Calculated properties

Compound & Functional & Remark & Density ρ [g/cm^3] & Modulus of elasticity [GPa] & Cation coordination number (mean) & Average distance between bonded atoms [Å] & Formation energy relative to the pure elements [eV atom⁻¹] \\
\hline
In$_{0.52}$Ge$_{0.27}$W$_{0.13}$Ga$_{0.08}$O$_{1.83}$ glass & r²SCAN+rVV10 & a learned potential made the glass & 6.068 & 85.2 & 5.19 & 2.009 & -1.88 \\